First-principles data

melt-quenched amorphous InGaZnO4 (quench rate 270 K/ps), O atom (bonded to 1 Ga and 3 Zn; 3.45 Å from the defect) at interstitial H (charge +1; as a hydroxyl; nearest metals In at 2.5 Å, Zn at 2.5 Å, Zn at 2.7 Å, Zn at 2.7 Å and In at 2.7 Å); HSE06 on r2SCAN geometries (remark: such values missed their lab check; a learned potential made the glass); C_Q (e²qQ/h) of ¹⁷O -3.02 MHz